LAK on r²SCAN geometries run on a-InGaZnO4 at a low density of 5.53 g/cm³, O atom (neighbours Ga at 2.01 Å (which has 5 O), In at 2.15 Å (7 O), In at 2.16 Å (5 O), In at 2.49 Å (4 O); 4.29 Å from the defect) at an O vacancy holding one H (charge 0; as H on metal; the missing O was bonded to 1 In, 1 Ga and 1 Zn; nearest metals Ga at 1.7 Å, Zn at 2.2 Å, In at 2.3 Å, Ga at 2.8 Å and Ga at 3.3 Å) (remark: a learned potential made the glass; it may ionize in a larger cell; this form is never the stable one in HSE06) finished: site-projected s spin magnetisation (PAW sphere) = 0.009 electrons, p-orbital spin population in the atom's PAW sphere = 0.039 electrons
r²SCAN on r²SCAN+rVV10 geometries run on hydroxylated α-Al2O3(0001) slab carrying 15.3 bridging OH groups per square nanometer of surface, intact adsorbed PhSH, coverage = 0.73/nm2 finished: E_vac(with adsorbate) − E_vac(without adsorbate) = 0.29 eV
RPBE//rev-vdW-DF2 run on HCHO* → CH2* + O* step on the (111) facet of Rh precovered with 1.3 hfac per nm², 1.57 nm² cell, hfac: hexafluoroacetylacetonate (remark: the clean surface's cell may differ in width) finished: transition-state destabilisation relative to the clean surface, both energies referenced to the gas (positive = less stable) = -0.01 eV
r²SCAN-D4//ωB97X-D3(BJ) run on gas-phase abstraction from the aluminum complex Al(N(CH3)2)3 by H, yielding Al(CH3NCH2)(N(CH3)2)2 and H2 finished: molar reaction enthalpy ΔrH at T = 298 K = -68.2 kJ/mol
DFT (r2SCAN) run on GaN (gallium nitride), Cd–Ga complex (Cd_Ga–Ga_i), charge +2, atom: Ga with 4 N at 1.85 to 2.06 Å, 1 Cd at 2.40 Å and 3 Ga at 2.55 to 2.66 Å, part of the defect finished: Ga Bader charge q (ground state) = 1.53 e, Δq_Bader(Ga) relative to the pristine bulk = -0.08 e
ωB97M-V/SMD//B3LYP-D4 run on aqueous-phase scission of the tantalum–oxygen bond in TaO(OH)2-OTaO(OH)2 (a molecular model for Ta2O5) by H3PO4, 4 added explicit waters, c(etchant) = 1 mol/L, via initial addition of the new group to the metal (remark: this method missed its lab check; includes the metal's uptake of water; the metal may hold too few waters; forms with a further bridge, which can be much lower, were left out) finished: ΔEel of INT3 relative to the separated reactants, bond intact and a new non-water group on the metal = -187.2 kJ/mol, electronic energy of TS4 (Ta–O bond cleavage) relative to the separated reactants = -143.0 kJ/mol, electronic energy of the product complex relative to the isolated reactants = -168.5 kJ/mol
DFT (r2SCAN) run on Os (space group P63/mmc), Cr migration by the vacancy mechanism, on Os's site, paired with a vacancy of Os (remark: this method missed its lab check on differences between solutes) finished: activation energy for diffusion including vacancy formation, thermal equilibrium vacancies = 6.30 eV, extrinsic diffusion activation energy (fixed vacancy concentration) = 3.03 eV
DFT (r2SCAN) run on a-In–Ga–Zn–O with cation ratio In:Ga:Zn = 3:1:1, O atom (bonded to 1 In and 2 Ga; to 2 In and 2 Ga without the defect; 3.23 Å from the defect) at an O vacancy (charge 0; the missing O was bonded to 2 In and 1 Ga; nearest metals In at 1.4 Å, Ga at 1.8 Å, In at 2.9 Å, In at 3.3 Å and Zn at 3.5 Å) (remark: not checked against measurements; a learned potential made the glass; includes a lasting rearrangement of the glass; with the core hole its sign may differ) finished: O 1s XPS binding energy shift (initial-state approximation) referenced to the mean of all O sites in the defect-free film = 0.56 eV, initial-state O 1s core-level binding energy shift relative to the same atom in the defect-free structure = -0.05 eV